Computed values

With HSE, we obtain for O substituting for N (next to 3 Nb and 3 Ta) in Ta2Nb3CN4 (space group P-6m2) (1 in 16) a density of states within about 0.4 eV of the Fermi level of 0.197 states/eV per atom.
Calculations on MgBe2Zn2S5 (space group R3m) with r²SCAN yield a mean electron mass of 0.43 m_e.